First-principles data

Within r2SCAN meta-GGA, Ga at the Al position (GaAl) in Y4AlS3 (Cmmm) (substituted fraction x = 1/4) is found to have a lattice constant a of 8.148 Å, a lattice constant b of 11.38 Å, a lattice constant c of 3.906 Å, a mean distance from the doped site to its 6 nearest neighbours of 2.826 Å and a change in volume per atom of -0.306 %.